[HSE06] monoclinic InTaO4: computed minimum vertical gap between the valence and conduction bands = 5.53 eV, computed band gap with SOC = 5.33 eV, D_calc = 8.25 g/cc, energy above the convex hull of competing phases = -54 meV/atom
[HSE06] SrAlSnN3 (Pmc21): computed minimum vertical gap between the valence and conduction bands = 2.42 eV, computed band gap with SOC = 2.39 eV, D_calc = 5.13 g/cc, energy above the convex hull of competing phases = 65 meV/atom
[HSE06] Ba3SiO5 (I4/mcm): computed minimum vertical gap between the valence and conduction bands = 5.07 eV, D_calc = 5.76 g/cc, energy above the convex hull of competing phases = -1 meV/atom
[HSE06] MgTeO3 (P6322): computed minimum vertical gap between the valence and conduction bands = 4.81 eV